Calculated properties

r2SCAN meta-GGA predicts that La3Ga4Al2 (C2/m) (remark: metallic, and in good metals electrons carry most of the heat) has a bulk-to-shear modulus ratio of 1.27, a longitudinal sound velocity vL of 5.04 km/s, a transverse sound velocity of 3.12 km/s, an average sound speed v_avg of 3.44 km/s, a T_Debye of 353 K and a minimal lattice thermal conductivity (k_min) of 0.75 W/mK.

r2SCAN+rVV10 predicts that In(TeO3)Cl (P21/c) has a bulk-to-shear modulus ratio of 1.68, a longitudinal sound velocity vL of 3.89 km/s, a transverse sound velocity of 2.24 km/s, an average sound speed v_avg of 2.49 km/s, a T_Debye of 292 K and a minimal lattice thermal conductivity (k_min) of 0.72 W/mK.

r2SCAN+U predicts that Bi2Ga2Cr2O9 (Pbam) has a bulk-to-shear modulus ratio of 1.86, a longitudinal sound velocity vL of 5.16 km/s, a transverse sound velocity of 2.89 km/s, an average sound speed v_avg of 3.22 km/s, a T_Debye of 407 K and a minimal lattice thermal conductivity (k_min) of 1.1 W/mK.

r2SCAN meta-GGA predicts that Ca2PdGa2 (C2/m) (remark: metallic, and in good metals electrons carry most of the heat) has a bulk-to-shear modulus ratio of 2.48, a longitudinal sound velocity vL of 4.22 km/s, a transverse sound velocity of 2.16 km/s, an average sound speed v_avg of 2.42 km/s, a T_Debye of 255 K and a minimal lattice thermal conductivity (k_min) of 0.59 W/mK.